We ran r2SCAN on VNbCs2S5 (space group No. 8) and found that its formation energy is -1.25 eV per atom.
We ran r2SCAN+rVV10 on AuFeZnSe3 (space group No. 1) and found that its formation energy is -0.40 eV per atom.